Simulation summary

harmonic transition-state theory on r2SCAN+rVV10//rev-vdW-DF2 run on step MoI₄* + Si* → MoI₃* + SiI* on Mo(110) with a preadsorbed Si coverage of 10.7 nm⁻², 1.12 nm² cell (remark: the same calculation in rev-vdW-DF2 missed its lab check on clean surfaces' barriers; an adsorbed state may be short-lived; a lower path, on which other bonds change too, may exist; may be too fast, as any rise to the separated fragments isn't counted) finished: log10 of the forward rate constant in s⁻¹ at 200 °C, per site at unit coverages = 6.0, log10 of the forward rate constant in s⁻¹ at 300 °C, per site at unit coverages = 7.1, log10 of the forward rate constant in s⁻¹ at 400 °C, per site at unit coverages = 7.9
LC-ωPBE-D3(BJ)/SMD//B3LYP-D4 run on HF-mediated Si–N bond cleavage in the Si(OH)₃-NH₂ cluster model of SiN_x in water, 2 further explicit waters, etchant at 1 mol/L, associative path (remark: this method missed its lab check) finished: free energy of the pre-reaction complex with respect to the isolated reactants at 25 °C = 2.0 kJ mol⁻¹, free energy of the Si–F bond-forming transition state TS1 relative to the isolated reactants at 25 °C = 21.2 kJ mol⁻¹, ΔG(INT) vs. separated reactants (adduct, 25 °C) = -43.0 kJ mol⁻¹, Gibbs energy of the Si–N cleavage transition state (TS2) at 25 °C measured from the reactants at infinite separation = -16.2 kJ mol⁻¹, free energy of the product complex with respect to the isolated reactants at 25 °C = -47.7 kJ mol⁻¹
HSE06 ΔSCF on r2SCAN+rVV10 geometries run on aminated monoclinic HfO2(001), with 3.8 bridging NH2 and 3.8 bridging OH per nm², surface Hf atom (bonded to 5 O and N, and to O of the adsorbate; 1.2 Å below the adsorbate-free surface's top heavy atom) beside intact adsorbed CO2, coverage 0.95 per nm² (remark: its lab check passed, but had no case like this; the surface is metastable, as it has a lower form; its calibration, in a metal, may not carry over; at best metastable, as a reacted form is lower; less sure for a transition metal in a compound) finished: Hf 4f7/2 BE (vs. E_vac of the adsorbate-free surface, one-point calibration to experiment) = 20.85 eV
HSE06 on r2SCAN geometries run on wz-ZnO(101̄0) (bare, then O exchanged for 2 Cl, 4.5/nm²), recoil ejection of ZnCl from the surface, kick along the outward normal to the group ZnCl as a whole with ligands that it shared with its neighbours, which has 1 Zn-O, 2 Zn-Cl and 1 Cl-Zn bonds to the surface and whose Zn lies 1.23 Å below the highest atom, 1.34 nm² cell at 0 K (remark: not checked against measurements) finished: ΔE for removal of neutral ZnCl to infinity (all atoms frozen) = 6.44 eV